the reaction CH3C(C)N* → CH2C(C)N* + H* on Al-terminated Al3Ta(110) by optB88-vdW//rev-vdW-DF2 (remark: the same calculation in rev-vdW-DF2 missed its lab check) → activation barrier from the adsorbed reactant 1.46 eV
fluorine transfer from adsorbed Al(CH3CH(CH2)CH3)F to the Al-terminated RuAl(100) surface leaving adsorbed Al(CH3CH(CH2)CH3) by r2SCAN+rVV10//rev-vdW-DF2 (remark: the same calculation in rev-vdW-DF2 missed its lab check) → activation barrier from the adsorbed reactant 1.11 eV
reaction (Cp)* → cyclo[CCHCHCHCH]* + H* on Si-terminated IrSi(011) (axes b < a < c) by optB88-vdW//rev-vdW-DF2 (remark: the same calculation in rev-vdW-DF2 missed its lab check) → activation barrier from the adsorbed reactant 1.01 eV
the reaction CH3CH(CH2)CH3* → CH3C(CH2)CH3* + H* on Al/Co-terminated CoAl(110) by rev-vdW-DF2 (remark: this method missed its lab check) → activation barrier from the adsorbed reactant 0.17 eV
SiH3SiHSiH3* → SiH3SiH* + SiH3* on Ni/Si-terminated NiSi(111) by rev-vdW-DF2 (remark: this method missed its lab check; an earlier saddle may be higher) → activation barrier from the adsorbed reactant 0.48 eV
dissociation of adsorbed HCOOH into adsorbed HCOO and H on Mo(110) with 1.7 preadsorbed ethylbenzene molecules per nm², 1.75 nm² cell, PhEt: ethylbenzene by RPBE//rev-vdW-DF2 (remark: the search may have missed a lower arrangement of the layer) → activation barrier from the adsorbed reactant 0.64 eV, reverse activation barrier from the separately adsorbed products 1.81 eV
surface reaction N2H4(ads) → 2 NH2(ads) on Rh(111) with 1.3 preadsorbed acetylacetonate ligands per nm², 1.57 nm² cell, acac: acetylacetonate by optB88-vdW//rev-vdW-DF2 (remark: the same calculation in rev-vdW-DF2 missed its lab check on clean surfaces' barriers) → activation barrier from the adsorbed reactant 0.44 eV, reverse activation barrier from the separately adsorbed products 1.57 eV
splitting of surface-bound SiBrI2 into surface-bound SiBrI and one iodine adatom on the silicon/titanium-terminated (131) face of C54 TiSi2 (a-axis shortest, c-axis longest) by RPBE//rev-vdW-DF2 → activation barrier from the adsorbed reactant 0.04 eV
reaction Ir(CH2CHCCH2)(Cp)* → Ir(Cp)* + CH2CHCCH2* on Ir(111) by optB88-vdW//rev-vdW-DF2 (remark: the same calculation in rev-vdW-DF2 missed its lab check) → activation barrier from the adsorbed reactant 0.11 eV
Ni(CO)4* → Ni(CO)3* + CO* on Al/Ni-terminated NiAl(110) by RPBE//rev-vdW-DF2 (remark: the reactant is unbound in this method, so this means little) → activation barrier from the adsorbed reactant 0.29 eV
the reaction BOH* → OH* + B* on Ru(0001) by r2SCAN+rVV10//rev-vdW-DF2 (remark: the same calculation in rev-vdW-DF2 missed its lab check) → activation barrier from the adsorbed reactant 1.84 eV
surface reaction Al(C2H5)F2_ads → Al(C2H5)F_ads + F_ads on RhAl(110), Al/Rh termination by r2SCAN+rVV10//rev-vdW-DF2 (remark: the same calculation in rev-vdW-DF2 missed its lab check) → activation barrier from the adsorbed reactant 0.71 eV, energy of the transition state relative to the gas-phase reactant -1.49 eV
the reaction BHN(C(CH3)(NCH3))(CH3)* → Me-amd* + BH* on Cu(111), Me-amd: N,N'-dimethylacetamidinate by RPBE//rev-vdW-DF2 → activation barrier from the adsorbed reactant 1.30 eV
reaction Pt(CH3)3(Cp)* → Pt(cyclo[CCHCHCHCH])(CH3)3* + H* on Si-terminated PtSi(011) (axes b < a < c) by rev-vdW-DF2 (remark: this method missed its lab check) → activation barrier from the adsorbed reactant 0.64 eV, energy of the transition state relative to the gas-phase reactant -0.19 eV
surface reaction CH3I_ads → CH3_ads + I_ads on CoSi(100), Co/Si termination by rev-vdW-DF2 (remark: this method missed its lab check) → activation barrier from the adsorbed reactant 0.51 eV, energy of the transition state relative to the gas-phase reactant -0.53 eV
reaction Ni(iPr-dad)* → Ni* + iPr-dad* on Ni(111), iPr-dad: 1,4-diisopropyl-1,4-diazabutadiene by optB88-vdW//rev-vdW-DF2 (remark: the same calculation in rev-vdW-DF2 missed its lab check) → activation barrier from the adsorbed reactant 0.78 eV
the reaction cyclo[C(CH2CH3)(SiH2)CHCHCHCH]* → cyclo[C(CH2CH3)(SiH)CHCHCHCH]* + H* on Ni-terminated δ-Ni2Si(100) (axes b < a < c) by optB88-vdW//rev-vdW-DF2 (remark: the same calculation in rev-vdW-DF2 missed its lab check) → activation barrier from the adsorbed reactant 0.25 eV
splitting of CH2NCH2* into CH2N* and CH2* on the tetragonal WSi2(112) surface with silicon as the outermost layer by RPBE//rev-vdW-DF2 (remark: the surface itself rearranges) → activation barrier from the adsorbed reactant 2.04 eV
reaction cyclo[CCHCCHCH]* → CHCCHCHC* on N-terminated ε-TaN(10-11) by optB88-vdW//rev-vdW-DF2 (remark: the same calculation in rev-vdW-DF2 missed its lab check) → activation barrier from the adsorbed reactant 1.10 eV
reaction Rh(CH3C(O)CHC(CH2)O)(CO)2* → Rh(CO)2* + CH3C(O)CHC(CH2)O* on Si-terminated MnP-type RhSi(011) (axes b < a < c) by r2SCAN+rVV10//rev-vdW-DF2 (remark: the same calculation in rev-vdW-DF2 missed its lab check; only an estimate, as no saddle converged) → activation barrier from the adsorbed reactant 0.08 eV
surface decomposition of SiBr3CH3* to SiBr2CH3* + Br* on the Si termination of tetragonal-phase MoSi2(112) by r2SCAN+rVV10//rev-vdW-DF2 (remark: the same calculation in rev-vdW-DF2 missed its lab check) → activation barrier from the adsorbed reactant 0.71 eV, energy of the transition state relative to the gas-phase reactant 0.15 eV
cyclo[C(CH2CH3)(SiCl3)CHCHCHCH]* decomposition to adsorbed ethylcyclopentadienyl and SiCl3* over Si-terminated NiSi2(111) by rev-vdW-DF2 (remark: this method missed its lab check) → activation barrier from the adsorbed reactant 1.47 eV, energy of the transition state relative to the gas-phase reactant 0.53 eV
dissociation of adsorbed CH2NC to adsorbed CHNC and H on Sc/Si-terminated ScSi(010) (unit cell with c < a < b) by r2SCAN+rVV10//rev-vdW-DF2 (remark: the same calculation in rev-vdW-DF2 missed its lab check) → activation barrier from the adsorbed reactant 1.16 eV
surface decomposition of SiF3CH3* to SiF2CH3* + F* on the Si termination of CoSi2(111) by r2SCAN+rVV10//rev-vdW-DF2 (remark: the same calculation in rev-vdW-DF2 missed its lab check) → activation barrier from the adsorbed reactant 1.12 eV, energy of the transition state relative to the gas-phase reactant 0.82 eV
Mo(NH3)F3* dissociation to MoF3* + NH3* on β-Mo2N(001) (Mo/N termination) by optB88-vdW//rev-vdW-DF2 (remark: the same calculation in rev-vdW-DF2 missed its lab check) → activation barrier from the adsorbed reactant 0.95 eV